- adsorbate-free Co(0001), Cl atom (bonded to Al, and to 2 Co of the surface) of intact adsorbed AlMe2Cl, surface coverage 1.19 nm⁻²: RPBE ΔSCF on r²SCAN+rVV10 geometries (remark: its lab check passed, but had no case like this; partly dissociated, with a bond stretched by over 18%; at best metastable, as a reacted form is lower) Cl 2p3/2 binding energy (referenced to the Fermi level, calibrated to one measured line) 198.80 eV
- adsorbate-free Rh(111), Cl atom (bonded to Mo, and to 2 Rh of the surface; one of 2 alike) of intact adsorbed MoOCl4, surface coverage 1.01 nm⁻²: RPBE ΔSCF on r²SCAN+rVV10 geometries (remark: its lab check passed, but had no case like this; at best metastable, as a reacted form is lower) Cl 2p3/2 binding energy (referenced to the Fermi level, calibrated to one measured line) 198.92 eV